formula	symmetry	method	result
LiHfPd6	P4/mmm	r²SCAN	unscreened plasma energy of free electrons 4.69 eV; least unscreened plasma energy over polarisations 4.47 eV; lowest plasmon 9.31 eV; sunlight absorbed by an opaque piece 42 %; daylight through a 10 nm film 17 %; width of hyperbolic range 0.00 eV
monoclinic Pd5Te	C2/m	r²SCAN	unscreened plasma energy of free electrons 4.57 eV; least unscreened plasma energy over polarisations 3.77 eV; plasmonic quality −ε1/ε2 at 633 nm 0.36; sunlight absorbed by an opaque piece 38 %; daylight through a 10 nm film 26 %; width of hyperbolic range 0.00 eV